DFT results

compound, symmetry, system, theory, remark, result
SrN, C2/m, +4.5% shear strain between [100] and [010], r2SCAN, -, N(E) within ~0.2 eV of EF 0.498 states/eV per atom; E_strain 2.708 meV/atom; shear stress σs 0.897 GPa
O5Rb4W, #79, -, mBJ, -, calculated smallest direct gap 4.932 eV
ordered InAs0.5P0.5, #123, +1.5% shear deformation between [001] and [110], rVV10, doubtful, mean carrier speed at the Fermi energy 6.353 10⁵ m/s
SnTeS4, P-1, -, rev-vdW-DF2, -, V/N 24.0 Å3/atom
AuCu2InSn4, #164, -, HSE06, -, V/N 22.3 Å3/atom
AgCl6CoRb2, #164, -, r2SCAN, -, V/N 27.3 Å3/atom
SiTi, #123, with the lattice vectors of TiAl, r2SCAN, -, mean carrier speed at the Fermi energy 4.582 10⁵ m/s; elastic stiffness c11 185.8 GPa; elastic stiffness c12 7.04 GPa; elastic stiffness c13 49.86 GPa; elastic stiffness c33 166.3 GPa; elastic stiffness c44 41.54 GPa
As8Ge5Zr, #82, -, LDA, -, N(E) within ~0.4 eV of EF 0.360 states/eV per atom
Ca2Cd3Cu2, #12, (001) in-plane biaxial strain of -0.8%, PET-OMat-S (machine-learned potential), -, "E_strain 0.597 meV/atom; average in-plane normal stress (+ tensile, − compressive) -0.551 GPa"
ordered Hf0.25Zr0.25Ti0.5NbGe, #38, external pressure of 16 GPa, PBEsol, -, N(E) within ~0.4 eV of EF 0.487 states/eV per atom
AlC2CdZr4, #187, -, r2SCAN-L, doubtful: it includes the strain energy of another functional's geometry, formation energy from the elements -0.68 eV per atom
CuN2Na5, #139, external pressure of 2 GPa, PBEsol, -, V/N 21.6 Å3/atom